First-principles data

compound  space group  case  method  true shear stress (at 1.4% shear strain) [GPa]  true shear stress (at 3.5% shear strain) [GPa]  true shear stress (at 7% shear strain) [GPa]  true shear stress (at 10.5% shear strain) [GPa]  true shear stress (at 14% shear strain) [GPa]  true shear stress (at 17.5% shear strain) [GPa]
TaN  P-62m  ε phase, shear on (11-20) toward [0001] with the other five stress components relaxed  GGA-PBEsol  2.84  7.07  13.8  19.7  24.5  26.7